First-principles data

## Ir(111) with a quarter monolayer of O adsorbed at fcc hollows in a (2×2) pattern, Cl atom (bonded to Ta; Cl-Ta 2.28 Å; one of 2 alike) of intact adsorbed TaCl5, θ = 0.98 nm⁻²
PBEsol ΔSCF on r2SCAN+rVV10 geometries results
remark: not checked against measurements; at best metastable, as a reacted form is lower; a bond of the surface opens
Cl 2p3/2 binding energy plus the adsorbate-free surface's work function, minus the 2p3/2 binding energy of Cl bonded to Ta in gaseous TaCl5 at 2.32 Å from its heavy neighbor: -1.61 eV